* SiO2(101) (α-cristobalite, 4.9 single silanols/nm²), band of the bend of OH bonded to Ta (mixed with the motion of the slab's own bonds; the 2nd highest in wavenumber of 3 such; 3 modes per cell) at the reacting site before the step Ta-O-H* + HfCl4 → Ta-O-HfCl3* + HCl (earlier: TaCl5 binds at O-H and loses Cl as HCl, then H2O replaces the grafted group's Cl with OH, releasing HCl (four times)), simulation cell of 1.6 nm²: rev-vdW-DF2 (remark: such values missed their lab check in r2SCAN+rVV10; less sure, as it couples to atoms that were held) harmonic freq. (intensity-weighted avg.) 714 1/cm